Computed values

[EAM (force field)] B2 NiAl (Pm-3m), (1 1 0) surface plane, 18.4 Å film: γ_surf = 1.9 J/m²
[GGA-PBEsol] EuZn2PAs (P3m1), (11-20) surface, 4.1 Å film: electron affinity (EA) = 3.1 eV
[r²SCAN] Rb2ZnNiCl6 (P-3), Rb-site K, 1 in 6: cell spin magnetic moment = 5.999 μB, maximum site-projected spin moment = 1.576 μB
[MACE-MPA-0+D3(BJ) (machine-learned potential)] Li2NbBiO6 (R-3): formation energy per atom = -2.0 eV/atom
[GGA-PBEsol] Cd2ZnTe3 (P3m1), (11-20) surface plane, 6.7 Å film: mean nearest-neighbour (NN) spacing = 2.677 angstrom, slab thickness between the outermost nuclei = 5.004 angstrom, minimum interatomic distance = 2.570 angstrom
[LDA] MnBi2Te4 (R-3m), I substituting for Te (next to 3 Mn), 1 in 16 (remark: doubtful: the moment doesn't fit the electron count, so bands are partly filled on this k-mesh): cell spin magnetic moment = 19.53 μB, maximum site-projected spin moment = 4.055 μB
[GGA-PBE] Hf3TiO8 (I-42m) (remark: doubtful: the cell and its end members may not have kept one structure): excess enthalpy over a mechanical mixture of P42/nmc HfO2 and P42/nmc TiO2 = -29.76 meV atom⁻¹
[PBE+D3(BJ)] W2MoS5Te (Cm): formation energy per atom = -0.8 eV/atom
[GGA-PBEsol] Ga2AlInAs2BiSb (Pm), neutral Sb vacancy, 32-atom cell, from the pure elements (remark: doubtful): E_form = 1.9 eV
[GGA-PBEsol] Mn2IrPt (C2/m), (0 0 1) surface plane, 4.3 Å film (remark: not the ground state): mean nearest-neighbour (NN) spacing = 2.548 angstrom, slab thickness between the outermost nuclei = 2.436 angstrom, minimum interatomic distance = 2.526 angstrom
[LAK] BN (Cmc21), under +1.6% of biaxial strain in the (11-20) plane: calculated largest Eg near the Fermi energy = 6.173 eV, calculated HOMO-LUMO gap = 6.173 eV; vs experiment: unstrained BN (adamantine): band gap = 6.5 eV (300 K)
[GGA-PBE] Ag3NbTeS3 (R3m): directionally averaged hole effective mass (harmonic mean) = 0.712 m0
[PBE+D3(BJ)] WMoTe4 (P21/m): lattice parameter a = 6.300 angstrom, lattice constant b = 3.482 angstrom, c lattice constant = 13.42 angstrom, conventional unit cell angle β = 93.88 deg
[optB88-vdW] rhombohedral BaTiO3 (R3m), Rb substituting for Ba, under -1% of biaxial strain in the (0001) plane, 1 in 7 (remark: doubtful: it includes the strain energy of another functional's geometry): substitutional energy = 4.7 eV
[GGA-PBE] MgZnO2 (P3m1), (11-20) surface plane, 4.9 Å film: ionization energy = 5.7 eV
[r²SCAN+rVV10] AgCu2Sn (P21/m), neutral Ag monovacancy, 32-atom cell, from the pure elements (remark: doubtful: it includes the strain energy of another functional's geometry): E_form = 0.5 eV
[GGA-PBEsol] Co3Pt2Ni3 (P4mm): average DOS within approximately ±0.4 eV of the Fermi level = 1.239 states/eV per atom, spin polarization around the Fermi energy = -49.80 %, maximum site-projected spin moment = 1.765 μB
[GGA-PBEsol] GaBAl2N4 (Pm): crystallographic density Dx = 4.173 g/cc, mean nearest-neighbour (NN) spacing = 1.737 angstrom, lattice parameter a = 4.855 angstrom, lattice constant b = 2.998 angstrom, c lattice constant = 5.210 angstrom, conventional unit cell angle β = 90.19 deg
[HSE06@PBE] Hg2SiO4 (Fddd), isolated sheet, 2 layers: ionization energy = 8.0 eV
[SevenNet-0 (machine-learned potential)] Al2SnO5 (Cmcm): formation energy per atom = -2.5 eV/atom
[GGA-PBEsol] WIrO4 (P-421m), (1 0 0) surface plane, 4.6 Å film: mean nearest-neighbour (NN) spacing = 1.881 angstrom, slab thickness between the outermost nuclei = 4.384 angstrom, minimum interatomic distance = 1.819 angstrom
[r²SCAN+D3(BJ)] γ-InSe, isolated sheet, 3 layers: mean nearest-neighbour (NN) spacing = 2.645 angstrom, distance between the outermost atomic planes = 22.24 angstrom, average interlayer distance d = 8.459 angstrom
[GGA-PBEsol] GeSiO4 (P21/c): lattice parameter a = 5.118 angstrom, lattice constant b = 4.320 angstrom, c lattice constant = 5.117 angstrom
[PET-MAD-S 1.6 (machine-learned potential)] WNb2 (P-3m1), neutral W-on-Nb antisite, under +1% of biaxial strain in the (0001) plane ({111} on the underlying cubic axes), 27-atom cell, W-rich: E_form = -0.1 eV
[PET-OMat-S (machine-learned potential)] CsRbSnCl6 (F-43m), neutral Rb monovacancy, 36-atom cell, from the pure elements: E_form = 4.6 eV
[LDA] LiNbO3, (0001) film, about 9 Å thick, with K for the outermost Li: electron affinity (EA) = 0.5 eV
[PET-MAD-S 1.6 (machine-learned potential)] Li2CdSiGe2 (R3m), Li-site Pb (site 2 of 2), 1 in 8: substitutional energy = 2.2 eV
[GGA-PBE] In2AlNAs2 (Imm2): V/N = 22 Å^3/atom
[MACE-MPA-0+D3(BJ) (machine-learned potential)] alpha-Ga2O3, (10-11) surface plane, 4.2 Å film: γ_surf = 1.6 J/m²
[GGA-PBEsol] MnGe (P213), (001) surface, 9.4 Å film: γ_surf = 1.6 J/m²
[r²SCAN+SOC] ThSiO4 (I41/amd), (110) surface, 12.6 Å film: ionization energy = 7.3 eV
[GGA-PBEsol] D022 TiAl3 (I4/mmm): average DOS within approximately ±0.2 eV of the Fermi level = 0.436 states/eV per atom, mean carrier speed at the Fermi energy = 4.600 10⁵ m/s